Calculated properties

## bismuth-doped SiGe (F-43m) with a dopant concentration of 3.7×10²⁰ atoms/cm³ (1.56% of the silicon replaced), ordered alloy, periodically repeated neutral dopants, lattice constants fixed at the undoped r2SCAN values, no SOC
r2SCAN results
remark: the same calculation in HSE06 missed its lab check
calculated Δ(EC − EV) on doping for the host-like band edges: -0.027 eV

## Fd-3m Ge_(1−x)Ga_x with x = 1.56% (6.8×10²⁰ substitutional Ga atoms per cm³), regularly spaced neutral dopants, constrained to the pristine r2SCAN cell, no SO coupling, CBM assigned to the L point
LAK on r2SCAN geometries results
remark: the same calculation in HSE06 missed its lab check
calculated Δ(EC − EV) on doping for the host-like band edges: -0.034 eV

## 4H-SiC (P63mc) with Ga on 1.56% of the Si sites (7.6×10²⁰ cm⁻³), periodic array of neutral dopants, site beside 4 C (hexagonal), at the undoped r2SCAN lattice, site symmetry 3m, no spin-orbit coupling
LAK on r2SCAN geometries results
remark: the same calculation in HSE06 missed its lab check; another form is close in energy, and other methods may prefer it
calculated Δ(EC − EV) on doping for the host-like band edges: -0.052 eV

## InP (F-43m) with Te on 3.7% of the P sites (7.3×10²⁰ cm⁻³), periodic array of neutral dopants, at the undoped r2SCAN+rVV10 lattice, no spin-orbit coupling
LAK on r2SCAN geometries results
remark: the same calculation in HSE06 missed its lab check
calculated Δ(EC − EV) on doping for the host-like band edges: 0.014 eV

## P6_3mc ZnO with a substitutional Al_Zn concentration of 8.8×10²⁰ cm⁻³ (2.08% of Zn sites), periodic dopants in charge state q = 0, undoped lattice parameters from r2SCAN, w/o SOC
HSE06 on r2SCAN geometries results
remark: this method missed its lab check
calculated Δ(EC − EV) on doping for the host-like band edges: -0.092 eV

## aluminum-doped SiGe (F-43m) with a dopant concentration of 3.7×10²⁰ atoms/cm³ (1.56% of the silicon replaced), ordered alloy, periodically repeated neutral dopants, lattice constants fixed at the undoped r2SCAN values, no SOC
LAK on r2SCAN geometries results
remark: the same calculation in HSE06 missed its lab check
calculated Δ(EC − EV) on doping for the host-like band edges: -0.041 eV

## InGaZnO4 in the R3m structure with 25% Al occupancy of the In positions (dopant density 3.1×10²¹ cm⁻³), crystalline, separate Ga and Zn layers, periodic dopants (q = 0), undoped r2SCAN cell, w/o SOC
LAK on r2SCAN geometries results
remark: the same calculation in HSE06 missed its lab check
calculated Δ(EC − EV) on doping for the host-like band edges: 0.025 eV

## indium-doped SiGe (F-43m) with a dopant concentration of 8.7×10²⁰ atoms/cm³ (3.7% of the silicon replaced), ordered alloy, periodically repeated neutral dopants, lattice constants fixed at the undoped r2SCAN values, no SOC
r2SCAN results
remark: the same calculation in HSE06 missed its lab check
calculated Δ(EC − EV) on doping for the host-like band edges: -0.188 eV